Computed values

Nb2TiN3 (space group P-6m2, hexagonal) / PET-MAD-S 1.6 (machine-learned potential) / heat of formation: -1.55 eV/atom